DFT results

With r2SCAN, we obtain for pyroxene-type BiGaO₃ (biaxial ε_∥ = +0.75%, (010) plane) a strain energy E_s of 0.602 meV per atom and an avg. in-plane stress (+ = tension) of 0.908 GPa.